DFT results

crystal & functional & remark & reaction threshold energy from thermochemistry at 0 K [eV] \\
\hline
gas-phase dissociative electron attachment e⁻ + ZnEt(NCO) → ZnEt⁻ + NCO & ωB97M-V//ωB97X-D3(BJ) & not checked against measurements & 3.77 \\
the gas-phase dissociative electron attachment e⁻ + WSF2 → WSF + F⁻ & CCSD(T)//ωB97X-D3(BJ) & not checked against measurements & 2.71 \\
gas-phase dissociative electron attachment e⁻ + TeMe2 → TeMe + CH3⁻ & r²SCAN-D4//ωB97X-D3(BJ) & not checked against measurements & 2.15 \\
gas-phase dissociative ionization e⁻ + Ir(MeCp)(CO) → Ir(CO)⁺ + MeCp + 2 e⁻ & PBE0-D3(BJ)//ωB97X-D3(BJ) & not checked against measurements; a ground state's spin is unsure & 11.77 \\